At the rev-vdW-DF2 level, CCF adsorbed on Ir(100) shows a minimum adsorbate–surface C–Ir distance of 1.98 Å, a C-C bond length of the adsorbed species of 1.44 Å and an intramolecular C–F bond length of the adsorbed species of 1.34 Å.